Computed values

WMoP3Bi (Cm) by PBEsol → cell volume per atom 16.6 A^3/atom
In<sub>6</sub>SbAs<sub>2</sub>P<sub>3</sub> (P31m), +2% equibiaxial strain in (0001) by PET-MAD-S 1.6 (machine-learned potential) (remark: without LO-TO splitting) → highest optical phonon frequency at Γ 294 cm-1